scalar-relativistic r2SCAN gives the isolated neutral Co–Re diatomic system (lowest-lying electronic state obtained) an E_HOMO at R = 1.3 Å of -3.96 eV, an E_HOMO at R = 1.4 Å of -4.01 eV, an E_HOMO at R = 1.5 Å of -4.09 eV, an E_HOMO at R = 1.6 Å of -4.15 eV, an E_HOMO at R = 1.8 Å of -4.23 eV and an E_HOMO at R = 2 Å of -4.64 eV.
r2SCAN+rVV10 gives P21/c ZrO2 with 6.25% of the cations replaced by Sr, charge-balanced by O vacancies at 3.12% site concentration (in-plane lattice fixed to the polar phase's (001) plane at 0% biaxial strain, most stable orientation of this phase, one Zr30Sr2O62 special quasirandom structure) an average AIM (Bader) charge of Sr of 1.59 e, an average AIM (Bader) charge of Zr of 2.67 e and an average AIM (Bader) charge of O of -1.34 e.
HSE06 (partly with r2SCAN force constants) + T-matrix and Boltzmann transport gives Mg incorporated on the Sn sublattice in cassiterite (stannic oxide) (defects of charge -2 at 1×10²⁰ cm⁻³, 300 K, single-mode relaxation time approximation, no scattering by free electrons or holes) (remark: the same calculation in r2SCAN missed its lab check on dopants that give free carriers; the defect's scattering is probably a little low) a phonon frequency at 50% cumulative lattice thermal conductivity of 2.7 THz and a mean free path below which phonons carry 50% of the heat of 86 nm.
DFT-PBEsol predicts that the band of the bend of CH bonded to C and Si (the lower in wavenumber of 2 such; one mode per cell) at the reacting site after the step C2H2(g) → C2H2* (at the two atoms of one dimer (bare Si and bare Si)) on otherwise H-covered 3C-SiC(001)-2×1 (computational cell 1.5 nm² in area) (remark: not checked against measurements; the product may have lower forms) has an IR band intensity per simulation cell (electric field along the surface normal) of 0.0 km/mol.
transition-state theory on rev-vdW-DF2//r2SCAN+rVV10 gives the reaction Ru(EtCp)2 → C14H17Ru* + H* (by C-H scission, on the surface's metal atoms; Ru(EtCp)2 = bis(ethylcyclopentadienyl)ruthenium) at a full inhibitor layer of trimethoxy(propyl)silane (bound by Si(nPr)(OMe)3 → SiC5H13O2* + CH3O*; 1.7 per nm²) on clean TiN(100) surface (10 Pa gas pressure, 1.78 nm² cell) (remark: not checked against measurements; assumes that the H is carried off; from a constrained structure, not a true saddle; its electronic state is in doubt; other bonds change too; with estimated vibrations) a log10 of the net turnover frequency in s⁻¹ at 150 °C, neglecting competing reactions of -20.5, a log10 of the net turnover frequency in s⁻¹ at 250 °C, neglecting competing reactions of -16.9 and a log10 of the net turnover frequency in s⁻¹ at 350 °C, neglecting competing reactions of -14.3.
r2SCAN + T-matrix predicts that substitutional Se in diamond cubic silicon (q = +1, spin S = 1/2) (remark: not checked against measurements; leaves out scattering by the defect's spin or reorientation) has a frequency of resonant phonon scattering of 3.0 THz.
scalar-relativistic ωB97M-V predicts that the isolated neutral Al–Bi diatomic system (lowest potential curve found, separated-atom asymptote set to zero) (remark: not checked against measurements) has an interaction energy at a separation of 0.6 Å of 916.9 eV, an interaction energy at a separation of 0.7 Å of 556.9 eV, an interaction energy at a separation of 0.8 Å of 346.0 eV and an interaction energy at a separation of 0.9 Å of 215.9 eV.
ωB97M-V/SMD//B3LYP-D4 gives the aqueous cleavage of the Si-O bond of SiH-O at a corner of the cage Si4O6, whose other corners bear H (a cluster model of hydrogen silsesquioxane) by F⁻ (3 additional explicit water molecules, 1 M etchant, associative mechanism) (remark: this method missed its lab check) a reactant complex (RC) electronic energy relative to infinitely separated reactants of -24.2 kJ/mol, an electronic energy change on forming the intermediate adduct from the isolated reactants of -76.1 kJ/mol, a ΔE_elec of the Si–O bond-breaking transition state TS2 vs. separated reactants of -63.6 kJ/mol and an electronic energy of the product complex relative to the isolated reactants of -133.2 kJ/mol.